DFT results

ωB97M-V//ωB97X-D3(BJ) predicts that the gas-phase dissociation AsO2Cl → AsOCl + O (remark: not checked against measurements) has a bond strength (BDE, 0 K) of 2.66 eV.